First-principles data

Calculations on the etch step Cl2(g) → Cl (on a further Si) + Cl (on a further Si), with the surface's Si-Si and Si-Si parted, and Si-H formed (the first reaction of Cl2 near the Ge-Si back bond of (*Si)GeCl3) on (111) surface of silicon with one H atop every top-layer Si atom (simulation cell with a 1.15 nm² cross-section parallel to the surface) with r2SCAN+rVV10 yield a Cl···Cl separation in the transition state, a bond that is broken of 2.45 Å and a ν_imag of the transition state (lower bound) of 297 cm⁻¹.

Calculations on the etch step Cl2(g) → Cl (held as an anion, near the surface but with no covalent bond to it) + Cl (on its neighbour Si and a further Ge), with the surface's Si-Ge parted (the first reaction of Cl2 near the Si-Si back bond of (*Ge)(*Si)SiCl2; once the site has reacted with 1 Cl2) on Si₀.₅Ge₀.₅(100) 2×1 with a single Cl bonded to each dimer atom (simulation cell with a 1.22 nm² cross-section parallel to the surface) with r2SCAN+rVV10 (remark: includes the strain of a crowded layer; one random arrangement of the alloy) yield a Cl···Cl separation in the transition state, a bond that is broken of 2.13 Å and a ν_imag of the transition state (lower bound) of 73 cm⁻¹.

With r2SCAN+rVV10, we obtain for the etch step Cl2(g) → Cl (on a further Ge) + Cl (on the site's own Ge and its neighbour Ge), with the surface's Ge-Ge and Ge-Ge parted (the first reaction of Cl2 near the Ge-Ge back bond of (*Ge)(*GeH)2GeCl) on (110) surface of germanium with one H atop every top-layer Ge atom (simulation cell with a 1.36 nm² cross-section parallel to the surface) a Cl···Cl separation in the transition state, a bond that is broken of 2.33 Å and a ν_imag of the transition state (lower bound) of 81 cm⁻¹.